Computed values

Calculations on AgCsHfTe$_{3}$ (P2$_{1}$/m) with r²SCAN+rVV10 yield an Ag–Te nearest-neighbor distance of 2.79 Å, a Hf–Te nearest-neighbor distance of 2.81 Å and a Cs–Te nearest-neighbor distance of 3.74 Å.
With r²SCAN+rVV10 with HSE06 band edges, we obtain for a fluorine atom occupying an oxygen lattice site (F$_{O}$) in Cs$_{2}$O$_{2}$ (Immm) (remark: further charges may be stable) a zero-phonon line energy E$_{ZPL}$ for capture of an electron by the defect with charge 0 of 2.12 eV, a reorganization energy for electron capture by the q = 0 defect of 0.85 eV, a mean phonon energy E$_{ph}$ for capture of an electron by the 0 charge state of 30 meV, a lower-bound Huang-Rhys factor for capture of an electron by the defect with charge 0 of 28.5, a classical NMP barrier (e⁻ capture, initial charge state 0) of 0.47 eV and a PL band maximum ħω_max for radiative capture of a CBM electron in charge state 0 of 1.27 eV.
With r²SCAN+rVV10 with HSE06 band edges, we obtain for a magnesium atom occupying an indium lattice site (Mg$_{In}$) in AgInSeTe (Cc) a (0/-) charge transition level above the VBM of 0.04 eV and a (0/-) charge transition level below the CBM of 0.88 eV.
With r2SCAN, we obtain for the (110) facet of fluorite-type AuIn$_{2}$ (terminated by half a plane of AuIn$_{2}$, with AuIn$_{2}$ beneath) a shift of the outer Au atoms toward the vacuum, relative to the slab midplane of -0.28 Å and a shift of the outer In atoms toward the vacuum, relative to the slab midplane of -0.12 Å.
With r²SCAN with HSE06 band edges, we obtain for a chlorine atom occupying an oxygen lattice site (Cl$_{O}$) in Al$_{2}$CaF$_{2}$O$_{8}$Sr$_{5}$ (Fmm2) (16e site at (0.14, 0.15, 0.83), most favorable growth conditions for the defect) a charge-state +1 formation energy (E$_{F}$ at the VB maximum) of -1.24 eV.
With r²SCAN with HSE06 band edges, we obtain for F on O's site in δ′-SrSiO3 (P21/c) (site 4e at 0.4 0.63 0.55) a number of unpaired electrons per defect of charge +1 of 0.00, a number of unpaired electrons per defect of charge 0 of 1 and a number of unpaired electrons per defect of charge -1 of 0.00.
Calculations on the (11$\bar{2}$0) facet of CuPt-ordered As$_{2}$GaIn (As2GaIn-terminated, with As2GaIn beneath, from the bulk band edges) with r²SCAN+rVV10 yield an electron affinity χ of 4.8 eV.
Calculations on a magnesium atom occupying an yttrium lattice site (Mg$_{Y}$) in O$_{4}$Y$_{2}$Zn (C2/m) (4i position, fractional coordinates 0.11, 0, 0.45) with r²SCAN with HSE06 band edges yield a (0/-) charge transition level above the VBM of 1.18 eV and a (0/-) charge transition level below the CBM of 3.45 eV.
With PBE0, we obtain for a pair made of a silicon atom occupying a hafnium lattice site and an aluminum atom occupying a zirconium lattice site (Si$_{Hf}$–Al$_{Zr}$) in HfO$_{4}$Zr (Pc) (alloy in an ordered configuration) (remark: the host may rearrange around Al_Zr–Si_Hf(+2); the host may rearrange around Al_Zr(+1)) an E$_{bind}$ (positive means attraction) for (Al$_{Zr}$–Si$_{Hf}$) (q = +2) from Al$_{Zr}$ (q = +1) + Si$_{Hf}$ (q = +1) of 0.78 eV.
Calculations on interstitial hydrogen (H$_{i}$) in 2-MnP$_{4}$ with r²SCAN with HSE06 band edges yield a (+/0) charge transition level above the VBM of 0.90 eV, a (+/0) charge transition level below the CBM of 0.64 eV, a (0/-) charge transition level above the VBM of 1.41 eV and a (0/-) charge transition level below the CBM of 0.13 eV.
With r²SCAN with HSE06 band edges, we obtain for a lithium atom occupying a magnesium lattice site (Li$_{Mg}$) in Mg$_{2}$O$_{8}$Ti$_{3}$ (P6$_{3}$mc) (Wyck. 2b, frac. coords. 1/3 2/3 0) a number of unpaired electrons per defect of charge 0 of 1 and a number of unpaired electrons per defect of charge -1 of 0.00.
Calculations on a neutral missing molybdenum atom (v$_{Mo}$) in Mo$_{3}$S$_{4}$ (P$\bar{1}$) (2i site at (0.29, 0.5, 0.01), Mo-rich conditions) with r2SCAN yield an E$_{f}$ (unrelaxed) of 0.38 eV and a change in total magnetic moment of 1.3 Bohr magnetons.
Calculations on the (110) facet of As$_{2}$Ca$_{2}$OSr$_{2}$ (I4/mmm) (terminated by half a plane of Ca, with Sr$_{2}$As$_{2}$O beneath, from the bulk band edges) with r²SCAN+rVV10 yield an ionisation energy of 2.6 eV.
With r²SCAN+rVV10 with HSE06 band edges, we obtain for a gallium-on-aluminum antisite defect (Ga$_{Al}$) in AlGa$_{3}$Sb$_{4}$ (P$\bar{4}$3m) (optimal growth conditions for forming the defect) a formation energy with the Fermi level at midgap of -0.06 eV.
With r2SCAN, we obtain for Hf$_{2}$N$_{3}$Y$_{2}$ (C2/m) a Hf–N nearest-neighbor distance of 2.18 Å and an Y–N nearest-neighbor distance of 2.42 Å.
Calculations on the (11$\bar{2}$0) facet of Hg$_{4}$Te$_{5}$Zn (R3m) (Hg4Te5Zn-terminated, with Hg4Te5Zn beneath) with r²SCAN+rVV10 yield a surface energy γ of 0.3 J/m².